First-principles data

r2SCAN meta-GGA gives NbW9 in P-1 a density of 18.05 g/cm³, an energy above competing phases of 0 meV/atom, a cohesive energy of 7.84 eV/atom and a states at Fermi level of 0.36 per eV per atom.
r2SCAN meta-GGA predicts that Ta6AlC6O2 in P-4m2 has a shear modulus of 188 GPa and a Young's modulus of 463 GPa.
r2SCAN+rVV10 predicts that Ca (111) deposited on LaSn3 (111) has a work of separation of 1.46 J/m², a shortest distance across of 3.17 Å and a contact potential of -0.565 eV.
r2SCAN+rVV10 gives Fm-3m SnTe(111) on R-3m NaHoS2(0001) a work of separation of 0.585 J/m², a shortest distance across of 2.89 Å and an interface dipole of 2.70 eV.
r2SCAN+rVV10 with HSE06 band edges gives CuFeO2 (11-20) deposited on BeO (10-10) a valence offset (film less substrate) of 2.88 eV and a conduction offset (film less substrate) of -5.00 eV.
r2SCAN+rVV10 with HSE06 band edges predicts that monoclinic Al2O3 (100) deposited on LiF (100) has a valence offset (film less substrate) of 2.68 eV and a conduction offset (film less substrate) of -2.54 eV.
r2SCAN+rVV10 with HSE06 band edges gives the Co (10-10)–WSSe monolayer (Se side down) interface (remark: this method failed a lab check: a barrier's change between two contacts, against spectra) an electron barrier of 0.850 eV and a hole barrier of 1.08 eV.
r2SCAN+rVV10 gives Sb(0001) on Ta2O5(111) (B-type pentoxide structure) a spacing of 2.45 Å.
DD-RSH-CAM with spin-orbit coupling predicts that ZnGaAlTiN4 in Pc has a calculated band gap of 4.89 eV.
r2SCAN+rVV10 with HSE06 band edges predicts that NaF (100) deposited on YNiBi (100) has a valence offset (film less substrate) of -7.25 eV and a conduction offset (film less substrate) of 1.37 eV.
r2SCAN meta-GGA predicts that W7C3 in P6_3 has a magnetic moment of 0.00 μB per atom.
r2SCAN+rVV10 gives Fm-3m SrF2(110) on I-4 ZnAl2Te4(001), fit 3 a work of separation of 0.751 J/m², a shortest distance across of 1.74 Å and an interface dipole of -2.64 eV.
r2SCAN+rVV10 predicts that Au (110) deposited on Cs2PtCl6 (110) (remark: this method failed a lab check: work of separation) has a work of separation of 0.411 J/m².
r2SCAN with HSE06 band edges gives TiAl on AlSb(001) (remark: this method failed a lab check: a barrier's change between two contacts on one III–V crystal; this method failed a lab check: a barrier's change between two nitrides or other such compounds on Si or Ge) an electron barrier of 0.988 eV and a hole barrier of 0.583 eV.
r2SCAN+rVV10 predicts that AlSb (110) deposited on As2Te3 (201) has a work of separation of 0.317 J/m², a shortest distance across of 2.71 Å and an interface dipole of 0.348 eV.
r2SCAN+rVV10 gives P63/mmc Nd(0001) on P63mc AlN(10-10) a shortest distance across of 2.54 Å and an interface dipole of -0.219 eV.
r2SCAN+rVV10 with HSE06 band edges gives P63/mmc C(0001) on P-3m1 SnS2(0001) (remark: this method failed a lab check: a barrier's change between two metals on one substrate) an electron barrier of 0.257 eV and a hole barrier of 2.03 eV.
r2SCAN+rVV10 gives HfC (100) deposited on hexagonal BN (0001) (remark: this method failed a lab check: work of separation) a work of separation of 0.425 J/m².
r2SCAN, from the Fermi surface gives V5CuB6 in Amm2 a mean plasma frequency of 3.28 eV.
r2SCAN meta-GGA gives W2Ni3P in R-3m a bulk modulus of 295 GPa.
r2SCAN+rVV10 gives P-3m1 SnSe2(0001) on Cmcm Ta3N5(001) a work of separation of 0.580 J/m², a shortest distance across of 2.83 Å and an interface dipole of 0.470 eV.
r2SCAN+rVV10 predicts that CaI2 (0001) deposited on PbSb2O6 (11-20) has a work of separation of 0.279 J/m², a shortest distance across of 2.19 Å and an interface dipole of 0.280 eV.
r2SCAN+rVV10 with HSE06 band edges predicts that SrO2 (001) deposited on BaS (100) has a valence offset (film less substrate) of -1.07 eV and a conduction offset (film less substrate) of 0.565 eV.
r2SCAN meta-GGA gives Hf3TaO in Pm-3m a magnetic moment of 0.00 μB per atom.
r2SCAN+rVV10 gives PdCoO2 (01-12) deposited on SnO2 (110), fit 2 (remark: this method failed a lab check: work of separation) a work of separation of 1.36 J/m².
r2SCAN+rVV10 predicts that La4Ti3O12 (10-14) deposited on orthorhombic BaTiO3 (100) has a work of separation of 1.67 J/m², a shortest distance across of 1.84 Å and an interface dipole of -0.777 eV.
r2SCAN+rVV10 with HSE06 band edges gives Fm-3m LiI(110) on P-62m SrP(10-10) a valence offset (film less substrate) of -2.58 eV and a conduction offset (film less substrate) of 1.25 eV.
r2SCAN+rVV10 predicts that Cr3C2 (001) deposited on CaTe (100) has a shortest distance across of 2.70 Å and an interface dipole of 1.57 eV.
r2SCAN meta-GGA predicts that Ta5WC3 in P3m1 has a bulk modulus of 281 GPa.
r2SCAN+rVV10 predicts that Fm-3m BaF2(111) on I4/mmm Rb2HgO2(110) has a work of separation of 0.397 J/m², a shortest distance across of 2.69 Å and an interface dipole of 0.485 eV.
r2SCAN meta-GGA gives Hf3Si2/BP (001) an interface energy of 0.771 J/m².
r2SCAN+rVV10 gives Ir2Si (010) deposited on B (01-12) a shortest distance across of 2.06 Å and an interface dipole of 0.334 eV.